DFT results

amorphous In-Ga-Zn oxide (In:Ga:Zn = 5:1:3), O atom (neighbours Zn at 1.88 Å (which has 3 O), Zn at 2.05 Å (5 O), In at 2.07 Å (4 O); H at 2.26 Å; 2.26 Å from the defect) at an O vacancy holding one H (charge -1; as H on metal; the missing O was bonded to 1 Ga and 2 Zn; nearest metals In at 1.6 Å, In at 1.8 Å, Zn at 1.9 Å, Zn at 3.5 Å and In at 3.6 Å)
functional: LAK ΔSCF on r2SCAN geometries
remark: not checked against measurements; a learned potential made the glass; it may ionize in a larger cell; metals trap two of the electrons, and in HSE06 such forms are almost never as stable as charge +1; without the cell's charged background, about 0.2 eV higher per unit of positive charge
O 1s core-level shift (CLS) from the mean O binding energy in the pristine film: -1.54 eV